1. BaGa6 in Cmcm: PET-OMAD-S (machine-learned potential) E_form -0.3 eV atom⁻¹
2. HfAuAg4 in F-43m: PBEsol E_form 0.0 eV atom⁻¹